Computed values

B2 thallium chloride
functional: PW91
harmonic mean of the directional hole effective masses: 0.362 m₀
measured: hole mass = 0.58 m_e (CsCl structure, along parallel, polaron mass, X point)

InN4Sc2Y (space group P2/m), uniaxial [001] strain of +0.5%
functional: PBE
lowest optical phonon frequency at Γ (imaginary shown as negative): 108.8 cm^-1